crystal  system  functional  remark  result
regular network In-O bond near the interface of a-In3GaZn2O8 with an a-Al2O3 overlayer  3.3 Å into the amorphous In3GaZn2O8 from interface 2, total charge 0, reaction: In-O + H2O → In-OH + H-O  HISS  one path at one site in one model; an end point may not be fully relaxed; not checked against measurements  initial-state energy relative to the isolated neutral site and gas-phase H2O 0.57 eV; ETS relative to neutral site + H2O(g) 1.01 eV; EFS − E(site⁰) − E(H2O, gas) 0.09 eV
normal As-As bond close to the interface between Al2O3 and the As-terminated GaAs(001) surface  1.0 Å into the GaAs from interface 1, the upper As-terminated (001) face of GaAs against Al2O3, total charge 0, reaction: As-As + H2O → As-OH + H-As  r2SCAN  one path at one site in one model; an end point may not be fully relaxed; not checked against measurements  initial-state energy relative to the isolated neutral site and gas-phase H2O -0.45 eV; EFS − E(site⁰) − E(H2O, gas) 0.81 eV
regular Al-O bond near the interface of Al2O3 on GaN(0001)  1.6 Å into the amorphous Al2O3 from interface 1, the Ga face, (0001), of GaN against Al2O3, total charge 0, reaction: Al-O + H2O → Al-OH + H-O  r2SCAN+rVV10  one path at one site in one model; the bonds that change differ from those named; not checked against measurements  initial-state energy relative to the isolated neutral site and gas-phase H2O -0.16 eV; EFS − E(site⁰) − E(H2O, gas) 0.36 eV
a regular Ga-O bond near the interface of amorphous HfO2 on amorphous InGa3Zn2O8  1.6 Å into the amorphous InGa3Zn2O8 from interface 2, total charge 0, reaction: Ga-O + H2O → Ga-OH + H-O  RPBE  one path at one site in one model; not checked against measurements  initial-state energy relative to the isolated neutral site and gas-phase H2O 0.55 eV; ETS relative to neutral site + H2O(g) 3.11 eV; EFS − E(site⁰) − E(H2O, gas) 0.64 eV
oxygen vacancy near the interface of silicon (001) with Si4O5N2  4.7 Å into the amorphous Si4O5N2 from interface 1, total charge 0, reaction: among the atoms of Si-Si + H2O, a step that breaks O-H and forms Si-H  r2SCAN+rVV10  one path at one site in one model; may include a change elsewhere in the stack; not checked against measurements  initial-state energy relative to the isolated neutral site and gas-phase H2O -0.26 eV; EFS − E(site⁰) − E(H2O, gas) -3.55 eV
an O vacancy near the interface of SiO2 on Si(001) (model 2)  0.3 Å into the amorphous SiO2 from interface 1, total charge 0, reaction: Si-Si + H2O → Si-OH + H-Si  RPBE  one path at one site in one model; the bonds that change differ from those named; not checked against measurements  initial-state energy relative to the isolated neutral site and gas-phase H2O 0.16 eV; ETS relative to neutral site + H2O(g) 0.43 eV; EFS − E(site⁰) − E(H2O, gas) -1.19 eV
an O vacancy near the interface of orthorhombic Hf0.5Zr0.5O2(100) on amorphous SiO2  1.8 Å into the amorphous SiO2 from interface 1, total charge 0, reaction: Si-Si + H2O → Si-OH + H-Si  r2SCAN  one path at one site in one model; the bonds that change differ from those named; not checked against measurements  initial-state energy relative to the isolated neutral site and gas-phase H2O -0.75 eV; ETS relative to neutral site + H2O(g) 1.38 eV; EFS − E(site⁰) − E(H2O, gas) -0.43 eV
V_O near the interface of m-HfO2 (001) over amorphous SiO2  2.2 Å into the amorphous SiO2 from interface 1, total charge 0, reaction: Si-Si + H2O → Si-OH + H-Si  RPBE  one path at one site in one model; an end point may not be fully relaxed; may include a change elsewhere in the stack; not checked against measurements  initial-state energy relative to the isolated neutral site and gas-phase H2O 0.17 eV; EFS − E(site⁰) − E(H2O, gas) -0.62 eV
regular network Si-O bond near the interface of a-InGaZnO4 with an a-SiO2 overlayer  0.1 Å into the amorphous InGaZnO4 from interface 2, total charge 0, reaction: Si-O + H2O → Si-OH + H-O  r2SCAN  one path at one site in one model; not checked against measurements  initial-state energy relative to the isolated neutral site and gas-phase H2O 0.21 eV; ETS relative to neutral site + H2O(g) 1.76 eV
O vacancy near the interface of HfO2/SiO2 on Si(001) (model 2)  0.8 Å into the amorphous SiO2 from interface 1, the upper (001) face of Si against SiO2, total charge 0, reaction: Si-Si + H2O → Si-OH + H-Si  RPBE  one path at one site in one model; not checked against measurements  initial-state energy relative to the isolated neutral site and gas-phase H2O 0.43 eV; ETS relative to neutral site + H2O(g) 1.69 eV; EFS − E(site⁰) − E(H2O, gas) -0.91 eV
O vacancy near the interface of SiO2 on Si0.75Ge0.25(001) strained to Si  2.0 Å into the amorphous SiO2 from interface 1, total charge 0, reaction: Si-Si + H2O → Si-OH + H-Si  RPBE  one path at one site in one model; not checked against measurements  initial-state energy relative to the isolated neutral site and gas-phase H2O 0.59 eV; ETS relative to neutral site + H2O(g) 1.72 eV; EFS − E(site⁰) − E(H2O, gas) -0.14 eV
a regular As-As bond near the interface of Al2O3 on As-terminated In0.5Ga0.5As(001)  1.2 Å into the In0.5Ga0.5As from interface 2, the lower As-terminated (001) face of In0.5Ga0.5As against Al2O3, total charge 0, reaction: As-As + H2O → As-OH + H-As  HSE06  one path at one site in one model; an end point may not be fully relaxed; the path dips below its start; not checked against measurements  initial-state energy relative to the isolated neutral site and gas-phase H2O 0.03 eV
regular network In-O bond near the interface of a-InGaZnO4 with an a-Al2O3 overlayer  2.0 Å into the amorphous InGaZnO4 from interface 1, total charge 0, reaction: In-O + H2O → In-OH + H-O  r2SCAN+rVV10  one path at one site in one model; the bonds that change differ from those named; not checked against measurements  initial-state energy relative to the isolated neutral site and gas-phase H2O -0.52 eV; ETS relative to neutral site + H2O(g) -0.26 eV; EFS − E(site⁰) − E(H2O, gas) -0.68 eV
regular Si-N bond near the interface of Si3N4 on Si(001)  0.5 Å into the Si from interface 1, total charge 0, reaction: Si-N + H2O → Si-OH + H-N  RPBE  one path at one site in one model; the start is hardly a minimum; not checked against measurements  initial-state energy relative to the isolated neutral site and gas-phase H2O 1.41 eV
regular Al-O bond near the interface of Al2O3 on Al0.25Ga0.75N(0001)  1.6 Å into the amorphous Al2O3 from interface 1, the Ga face, (0001), of Al0.25Ga0.75N against Al2O3, total charge 0, reaction: among the atoms of Al-O + H2O, a step that breaks Ga-O, O-Al, O-Al, Al-O and O-H and forms Ga-O, Al-O, O-H, O-Al, Al-O, Al-O and Al-O  r2SCAN  one path at one site in one model; not checked against measurements  initial-state energy relative to the isolated neutral site and gas-phase H2O 1.33 eV; EFS − E(site⁰) − E(H2O, gas) 0.69 eV
regular Hf-O bond near the interface of amorphous HfO2 on monolayer WSe2  2.4 Å into the amorphous HfO2 from interface 1, total charge 0, reaction: Hf-O + H2O → Hf-OH + H-O  HISS  one path at one site in one model; not checked against measurements  initial-state energy relative to the isolated neutral site and gas-phase H2O -0.44 eV; ETS relative to neutral site + H2O(g) 0.63 eV
regular network Zr-O bond near the interface of a-SiO2 with an a-ZrO2 overlayer  2.1 Å into the amorphous ZrO2 from interface 1, total charge 0, reaction: Zr-O + H2O → Zr-OH + H-O  HISS  one path at one site in one model; the bonds that change differ from those named; an end point may not be fully relaxed; may include a change elsewhere in the stack; not checked against measurements  initial-state energy relative to the isolated neutral site and gas-phase H2O -0.40 eV
regular germanium-germanium bond near the interface of GeO2 on Ge(001)  1.1 Å into the Ge from interface 1, total charge 0, reaction: Ge-Ge + H2O → Ge-OH + H-Ge  r2SCAN  one path at one site in one model; an end point may not be fully relaxed; not checked against measurements  initial-state energy relative to the isolated neutral site and gas-phase H2O -0.17 eV; ETS relative to neutral site + H2O(g) 2.36 eV; EFS − E(site⁰) − E(H2O, gas) 1.36 eV
O vacancy near the interface of SiO2 on the ±c polar faces of 4H-SiC  5.2 Å into the amorphous SiO2 from interface 1, the Si face, (0001), of 4H-SiC against SiO2, total charge 0, reaction: Si-Si + H2O → Si-OH + H-Si  RPBE  one path at one site in one model; not checked against measurements  initial-state energy relative to the isolated neutral site and gas-phase H2O 0.51 eV; ETS relative to neutral site + H2O(g) 1.96 eV; EFS − E(site⁰) − E(H2O, gas) -0.83 eV
regular network Zn-O bond near the interface of a-InGa3Zn2O8 with an a-Al2O3 overlayer  0.5 Å into the amorphous InGa3Zn2O8 from interface 2, total charge 0, reaction: among the atoms of Zn-O + H2O, a step that breaks O-Al, Al-O and O-H and forms In-O, O-Al and O-H  HSE06  one path at one site in one model; not checked against measurements  initial-state energy relative to the isolated neutral site and gas-phase H2O 0.35 eV; EFS − E(site⁰) − E(H2O, gas) 0.60 eV
O vacancy near the SiO2/polar-GaN interfaces  6.1 Å into the amorphous SiO2 from interface 1, the Ga face, (0001), of GaN against SiO2, total charge 0, reaction: Si-Si + H2O → Si-OH + H-Si  r2SCAN+rVV10  one path at one site in one model; may include a change elsewhere in the stack; not checked against measurements  initial-state energy relative to the isolated neutral site and gas-phase H2O -0.42 eV; ETS relative to neutral site + H2O(g) 0.55 eV; EFS − E(site⁰) − E(H2O, gas) -2.96 eV
a regular Al-O bond near the interface of amorphous Al2O3 on amorphous SiO2  0.6 Å into the amorphous Al2O3 from interface 1, total charge 0, reaction: Al-O + H2O → Al-OH + H-O  r2SCAN  one path at one site in one model; the bonds that change differ from those named; an end point may not be fully relaxed; not checked against measurements  initial-state energy relative to the isolated neutral site and gas-phase H2O -1.19 eV
regular Si-Si bond site in the near-interface region of SiO2 on (001)-oriented Si0.5Ge0.5 pseudomorphically strained to Si  1.6 Å into the Si0.5Ge0.5 from interface 1, total charge 0, reaction: among the atoms of Si-Si + H2O, a step that breaks Si-Si and O-H and forms Si-O, Si-H and Si-O  RPBE  one path at one site in one model; not checked against measurements  initial-state energy relative to the isolated neutral site and gas-phase H2O 0.36 eV; EFS − E(site⁰) − E(H2O, gas) 0.80 eV